{"formula": "O dangling bond (backed by three Hf) with F in place of the O near the interface of amorphous HfO2 on monolayer WS2", "case": "d_int = 1.5 Å (in a-HfO2, from interface #2)", "xc": "HISS", "remark": "one site in one model; not checked against measurements", "passivation reaction energy (negative if exothermic) exchanging atoms with F2 molecules and O2 molecules (Fermi level at mid-gap of monolayer WS2) [eV]": -2.71}